Computed values

crystal  system  theory  remark  nearest N neighbor distance of the Nb solute [Å]  nearest Cu neighbor distance of the Nb solute [Å]  net Bader charge of the Nb solute [e]  m_Hirshfeld of the Nb solute [μB]  Voronoi volume of the Nb solute [Å³]
interfacial Nb in the Cu(111)/N-TiN(111) coincidence interface (N-terminated TiN)  ground-state solute site, one solute per 0.66 nm² of interface, lattice-matched at 4:3 surface cells with a 30° twist, TiN strained by -2.4% and -2.4%  r2SCAN meta-GGA  an idealized interface, with no sites tried inside the TiN; the two sides sheared, so it depends on the coverage  2.01  2.57  1.78  0.00  11.1